First-principles data

ordered Mg$_{0.25}$Cd$_{0.25}$Zn$_{0.5}$Te(11$\bar{2}$0) surface [R3m, #160], film thickness 8.8 Å
functional: hybrid DFT (HSE06)
calculated E$_{gap}$: 2.65 eV

Mg4Zr3TiO12 [P-1]
functional: optPBE-vdW
remark: doubtful: it includes the strain energy of another functional's geometry
ΔE$_f$: -3.25 eV/atom

AsIn$_3$P$_2$ [Cc, #9]
functional: DFT-PBEsol
polycrystalline transverse sound velocity: 2.447 km s⁻¹
elastic-constant Debye temperature T$_D$: 273.7 K

NaSe$_2$ [I$\bar{4}$2d, #122], tellurium incorporated on the selenium sublattice (4-fold site), 1 of 32 replaced
functional: vdW-DF3-opt2
calculated maximum gap around the Fermi energy: 1.161 eV
calculated E$_{gap}$ (HOMO-LUMO): 1.161 eV

Cu$_3$S$_4$Ti [P$\bar{4}$3m, #215], neutral titanium vacancy defect, supercell size: 32 atoms, reference: pure elements
functional: DFT-PBEsol
energy of formation: 5.44 eV

Zr2CuAl5 [Pbam], Ta substituting for Zr, 1 in 8
functional: DFT (r2SCAN)
mean density of states in a window of roughly ±0.4 eV centred on E$_F$: 0.254 states/eV per atom

GaPd$_9$Ta$_2$ [P4/mmm, #123], neutral tantalum vacancy defect, supercell size: 24 atoms, reference: pure elements
functional: DFT (r2SCAN)
energy of formation: 1.51 eV

O$_2$PdRb$_2$ [Immm, #71], sulfur incorporated on the oxygen sublattice, 1 of 14 replaced
functional: DFT (r2SCAN)
calculated maximum gap around the Fermi energy: 1.505 eV
calculated E$_{gap}$ (HOMO-LUMO): 1.505 eV

MoIrCo3Ni3 [P-4m2], Al substituting for Ni (next to 4 Co, 4 Ir and 4 Ni), 1 in 12
functional: DFT-PBEsol
remark: doubtful
total spin magnetic moment of the cell: 13.52 Bohr magnetons

Ni$_2$Si$_6$Ti [P$\bar{3}$m1, #164], hafnium incorporated on the titanium sublattice, 1 of 4 replaced
functional: DFT-PBEsol
mean density of states in a window of roughly ±0.4 eV centred on E$_F$: 0.382 states/eV per atom

Li2TiF6 [P-31m], neutral F vacancy, 27-atom cell
functional: DFT (r2SCAN)
average outward displacement of the defect's nearest neighbors: 0.302 Å
largest atomic shift in the host crystal: 0.393 Å

Cl$_6$Na$_2$Pd, neutral sodium vacancy defect in a sheet, supercell size: 36 atoms
functional: DFT-PBEsol
total spin magnetic moment of the cell: 1 Bohr magnetons
largest on-site spin moment: 0.104 Bohr magnetons

LiFePb2O6 [R3], neutral Li-on-Pb antisite (site 1 of 2), 40-atom cell
functional: hybrid DFT (HSE06)
remark: doubtful: the cells may be in different spin or electronic states, so their differences needn't come from the stated change
mean density of states in a window of roughly ±0.4 eV centred on E$_F$: 0.100 states/eV per atom
spin polarization around the Fermi energy: -40.55 %
total spin magnetic moment of the cell: 7.607 Bohr magnetons
largest on-site spin moment: 1.850 Bohr magnetons

Hf$_4$Rh$_5$Sc(110) surface [P4/mmm, #123], film thickness 6.9 Å
functional: r2SCAN+SOC
mean density of states in a window of roughly ±0.2 eV centred on E$_F$: 0.582 states/eV per atom

AlPtU [P$\bar{6}$2m, #189], neutral uranium on the platinum site (next to 3 Al and 6 U), supercell size: 27 atoms
functional: hybrid DFT (HSE06)
mean density of states in a window of roughly ±0.4 eV centred on E$_F$: 0.460 states/eV per atom
spin polarization around the Fermi energy: -3.82 %
total spin magnetic moment of the cell: 17.34 Bohr magnetons
largest on-site spin moment: 1.913 Bohr magnetons

Au$_2$Pd$_8$Te(100) surface [C2/m, #12], film thickness 20.6 Å
functional: DFT (r2SCAN)
E$_{surf}$: 1.59 J m-2